First-principles data

- orthorhombic CoNi3Si8 (Cmmm): r²SCAN lattice constant a 7.558 Å, lattice constant b 10.70 Å, lattice constant c 3.781 Å